When LaIrSi (P2₁3, cubic) is calculated with r²SCAN with spin-orbit coupling, the r2SCAN mean spin splitting at EF is 82 meV.